Calculated properties

Q: What does harmonic transition-state theory on RPBE//rev-vdW-DF2 give for the decomposition of surface-bound SiI₂ to surface-bound SiI and iodine adatom on Cu(111) (remark: no saddle was found on the path)?
A: The log10(k_f/s⁻¹) at 200 °C is 13.0, the log10(k_f/s⁻¹) at 300 °C is 13.1, the log10(k_f/s⁻¹) at 400 °C is 13.1, the log10 of the site-normalized backward rate constant in s⁻¹ at unit coverages, 300 °C is 9.3 and the log10 of the reaction probability per incident gas molecule at 300 °C is 0.0.

Q: What does r²SCAN ΔSCF on r²SCAN+rVV10 geometries give for a C atom (in C6H6N; bonded to N and 2 C) of the adsorbed product of the step OH* + aniline → NHPh* + H2O on α-cristobalite SiO2(101) with 4.9 single silanols per nm² (coverage 0.61 per nm²) (remark: its lab check passed, but had no case like this; the product may have lower forms)?
A: The binding energy E_b of the carbon 1s level with respect to the vacuum level of the surface without adsorbates (calibrated to one measured line) is 291.42 eV.

Q: What does rev-vdW-DF2 give for the reaction NH3* → NH2* + H* on Co/Si-terminated CoSi(100) (remark: this method missed its lab check)?
A: The reaction barrier measured from the adsorbed reactant is 1.18 eV and the apparent activation barrier, referenced to the gas-phase reactant is -0.05 eV.

Q: What does HSE06 on r²SCAN geometries give for an O atom (of a hydroxyl; neighbours Ga at 1.91 Å (which has 5 O), In at 2.27 Å (6 O), In at 2.57 Å (6 O); H at 0.982 Å; 0.98 Å from the defect) at interstitial H (charge +1; as a hydroxyl; nearest metals Ga at 2.4 Å, In at 2.5 Å, In at 2.7 Å, In at 2.9 Å and In at 3.0 Å) in amorphous InGaZnO₄ (remark: such values missed their lab check; a learned potential made the glass; the sign means little, as η is near 1)?
A: The oxygen-17 quadrupolar coupling C_Q is -4.97 MHz and the asymmetry parameter η of the electric field gradient tensor is 0.95.

Q: What does transition-state theory on r²SCAN+rVV10 give for the reaction [C2H5O]* + Mo(NtBu)2(NMe2)2 → NMe2* + [C2H5O]Mo(NtBu)2(NMe2) (Mo(NtBu)2(NMe2)2 = bis(tert-butylimido)bis(dimethylamido)molybdenum) at a full inhibitor layer of ethanol (bound by EtOH + OH* → C2H5O* + H2O; 5.4 per nm²) on amorphous Al₂O₃ with 7.2×10¹⁴ OH/cm² (1.11 nm² supercell, gas pressure 10 Pa) (remark: not checked against measurements; crowded by its periodic images; from a constrained structure, not a true saddle; one patch of a glass that a learned potential made; the constraint may raise the top; the products lie above the transition state; the slab has a lower form; with estimated vibrations)?
A: The Arrhenius E_a of the reaction from the adsorbed state at 250 °C is 1.84 eV, the lg(A/s⁻¹) for the forward reaction of the adsorbed reactant, T = 250 °C is 10.2 and the log10(k/s⁻¹) from the adsorbed state at 250 °C is -7.5.

Q: What does DFT-r2SCAN give for the hafnium interstitial (Hfᵢ) in diamond-cubic germanium (Fd3̄m) (in the most stable geometry along its diffusion pathway) (remark: this method missed its lab check)?
A: The lowest principal value of the defect elastic dipole, q = +2, Fermi energy at the valence-band maximum (expansion positive) is 9.6 eV, the middle eigenvalue of the elastic dipole tensor, charge state +2, E_F at the valence band maximum (positive for lattice expansion) is 9.6 eV and the largest elastic dipole eigenvalue at charge +2, Fermi energy at the valence-band maximum (positive if the lattice expands) is 13.2 eV.

Q: What does r²SCAN on r²SCAN+rVV10 geometries give for the reaction Si-O + H2 → Si-H + H-O of one molecule with one Si-O bond in a-Si₂N₂O (single typical site: bond length 1.65 Å, Si under attack with 1 O and 3 N neighbors, departing O with 2 Si neighbors and a bond angle of 115°) (remark: barely checked against measurements; a learned potential made the glass; probably about 0.2 eV too low, to judge by coupled cluster on molecules)?
A: The E_TS (vs. free gas + empty glass) is 3.24 eV and the activation barrier ΔE‡ referenced to the molecule's most stable precursor state at the bond is 2.63 eV.

Q: What does harmonic transition-state theory on optB88-vdW//rev-vdW-DF2 give for CH₃CH₂CH₃* → CH₃CH₂CH₂* + H* on the Sc/Si-terminated ScSi(010) surface (lattice constants c < a < b) (remark: the same calculation in rev-vdW-DF2 missed its lab check on barriers; the program warned about an electronic state)?
A: The log10(k_f/s⁻¹) at 200 °C is 1.8, the log10(k_f/s⁻¹) at 300 °C is 3.7, the log10(k_f/s⁻¹) at 400 °C is 5.0, the log10 of the site-normalized backward rate constant in s⁻¹ at unit coverages, 300 °C is 2.2 and the log10 of the reaction probability per incident gas molecule at 300 °C is -7.9.